{"formula": "TlAc2CoO6", "sg": "P4mm", "xc": "r²SCAN+U shifted to the HSE06 gap", "computed onset above band gap [eV]": 0.21, "onset of direct absorption at 10 per μm [eV]": 3.01, "direct absorption at 589 nm [per μm]": 0.00, "efficiency of an ideal solar cell 0.5 μm thick by direct absorption [%]": 8.3}
{"formula": "FrYS4", "sg": "P4/nbm", "xc": "r²SCAN+rVV10 shifted to the HSE06 gap", "computed onset above band gap [eV]": 1.18, "onset of direct absorption at 10 per μm [eV]": 3.71, "direct absorption at 589 nm [per μm]": 0.00, "efficiency of an ideal solar cell 0.5 μm thick by direct absorption [%]": 2.1}
{"formula": "KNiPdBr6", "sg": "C2", "xc": "r²SCAN+U+rVV10 shifted to the HSE06 gap", "computed onset above band gap [eV]": 0.08, "onset of direct absorption at 10 per μm [eV]": 2.45, "direct absorption at 589 nm [per μm]": 0.00, "efficiency of an ideal solar cell 0.5 μm thick by direct absorption [%]": 20.8}
{"formula": "Pb2GeI6", "sg": "R-3m", "xc": "r²SCAN+rVV10 shifted to the HSE06 gap", "computed onset above band gap [eV]": 0.60, "onset of direct absorption at 10 per μm [eV]": 3.36, "direct absorption at 589 nm [per μm]": 0.00, "efficiency of an ideal solar cell 0.5 μm thick by direct absorption [%]": 6.0}
{"formula": "Tl2ReOCl5", "sg": "I4mm", "xc": "r²SCAN+rVV10 shifted to the HSE06 gap", "computed onset above band gap [eV]": 0.54, "onset of direct absorption at 10 per μm [eV]": 4.20, "direct absorption at 589 nm [per μm]": 0.00, "efficiency of an ideal solar cell 0.5 μm thick by direct absorption [%]": 4.2}
{"formula": "CsGd2Ag3Se5", "sg": "Cmcm", "xc": "r²SCAN+rVV10 shifted to the HSE06 gap", "computed onset above band gap [eV]": 0.21, "onset of direct absorption at 10 per μm [eV]": 2.85, "direct absorption at 589 nm [per μm]": 0.00, "efficiency of an ideal solar cell 0.5 μm thick by direct absorption [%]": 16.4}
{"formula": "CuInZrS3", "sg": "Cmcm", "xc": "r²SCAN shifted to the HSE06 gap", "computed onset above band gap [eV]": 0.19, "onset of direct absorption at 10 per μm [eV]": 2.32, "direct absorption at 589 nm [per μm]": 6.9, "efficiency of an ideal solar cell 0.5 μm thick by direct absorption [%]": 28.5}
{"formula": "WSi2O6", "sg": "C2/c", "xc": "r²SCAN+U shifted to the HSE06 gap", "computed onset above band gap [eV]": 0.14, "onset of direct absorption at 10 per μm [eV]": 4.87, "direct absorption at 589 nm [per μm]": 3.0, "efficiency of an ideal solar cell 0.5 μm thick by direct absorption [%]": 15.9}
{"formula": "Ba8Bi4O17", "sg": "I4mm", "xc": "r²SCAN shifted to the HSE06 gap", "computed onset above band gap [eV]": 0.63, "onset of direct absorption at 10 per μm [eV]": 2.58, "direct absorption at 589 nm [per μm]": 0.00, "efficiency of an ideal solar cell 0.5 μm thick by direct absorption [%]": 10.2}
{"formula": "TbMoB4", "sg": "Pbam", "xc": "r²SCAN shifted to the HSE06 gap", "remark": "4f levels left out", "computed onset above band gap [eV]": 0.14, "onset of direct absorption at 10 per μm [eV]": 0.96, "direct absorption at 589 nm [per μm]": 53, "efficiency of an ideal solar cell 0.5 μm thick by direct absorption [%]": 12.1}
{"formula": "Ag2CuPSe4", "sg": "I-4", "xc": "r²SCAN shifted to the HSE06 gap", "computed onset above band gap [eV]": 0.03, "onset of direct absorption at 10 per μm [eV]": 2.03, "direct absorption at 589 nm [per μm]": 13, "efficiency of an ideal solar cell 0.5 μm thick by direct absorption [%]": 31.7}
{"formula": "Cs8O3Cl2", "sg": "C2/m", "xc": "r²SCAN+rVV10 shifted to the HSE06 gap", "computed onset above band gap [eV]": 0.49, "onset of direct absorption at 10 per μm [eV]": 3.70, "direct absorption at 589 nm [per μm]": 0.00, "efficiency of an ideal solar cell 0.5 μm thick by direct absorption [%]": 7.5}
{"formula": "AgPtO2", "sg": "C2/m", "xc": "r²SCAN shifted to the HSE06 gap", "computed onset above band gap [eV]": 0.70, "onset of direct absorption at 10 per μm [eV]": 2.01, "direct absorption at 589 nm [per μm]": 17, "efficiency of an ideal solar cell 0.5 μm thick by direct absorption [%]": 13.9}
{"formula": "K3CaV2O8", "sg": "C2/m", "xc": "r²SCAN shifted to the HSE06 gap", "computed onset above band gap [eV]": 0.04, "onset of direct absorption at 10 per μm [eV]": 2.74, "direct absorption at 589 nm [per μm]": 0.00, "efficiency of an ideal solar cell 0.5 μm thick by direct absorption [%]": 9.8}
{"formula": "Tl3NdTm2Se6", "sg": "C2/m", "xc": "r²SCAN+rVV10 shifted to the HSE06 gap", "remark": "4f levels left out", "computed onset above band gap [eV]": 1.10, "onset of direct absorption at 10 per μm [eV]": 3.37, "direct absorption at 589 nm [per μm]": 0.037, "efficiency of an ideal solar cell 0.5 μm thick by direct absorption [%]": 4.6}
{"formula": "FeNbMoO6", "sg": "P4_2nm", "xc": "r²SCAN+U shifted to the HSE06 gap", "computed onset above band gap [eV]": 0.34, "onset of direct absorption at 10 per μm [eV]": 2.69, "direct absorption at 589 nm [per μm]": 1.3, "efficiency of an ideal solar cell 0.5 μm thick by direct absorption [%]": 22.3}